{"formula": "Ba2LuNbO6", "sg": "R-3, #148", "xc": "HSE06", "heat of formation [eV per atom]": -3.21}
{"formula": "Pd2Si3Y3", "sg": "Cmcm, #63", "xc": "r2SCAN", "ρ_calc [g cm⁻³]": 5.96, "energy above the convex hull of competing phases [meV atom⁻¹]": 4, "crystal binding energy relative to isolated atoms [eV per atom]": 5.33, "total density of states (TDOS) at EF [per eV per atom]": 0.30}
{"formula": "F8GeTh", "sg": "Cmcm, #63", "xc": "r²SCAN+rVV10", "cell volume per atom [Å³/atom]": 15.2}
{"formula": "Co7Li4O14", "sg": "C2/m, #12", "xc": "r²SCAN+U", "largest local moment [μB]": 1.02, "magnetization [T]": 0.00, "magnetic energy difference ΔE = E_other − EFM (lowest-energy other order) [meV per magnetic atom]": -18}
{"formula": "CsHSO3", "sg": "R3m", "xc": "r2SCAN", "net magnetic moment μ [μ_B/atom]": 0.00}
{"formula": "Na2CuAlAs2", "sg": "Pccm", "xc": "r2SCAN", "ρ_calc [g cm⁻³]": 4.08, "energy above the convex hull of competing phases [meV atom⁻¹]": -14, "crystal binding energy relative to isolated atoms [eV per atom]": 3.11}
{"formula": "AgLiO2", "sg": "Cm, #8", "xc": "r²SCAN+rVV10", "cell volume per atom [Å³/atom]": 11.8}
{"formula": "CrMgO6Si2", "sg": "C2/c, #15", "xc": "r²SCAN+U+rVV10", "heat of formation [eV per atom]": -2.85}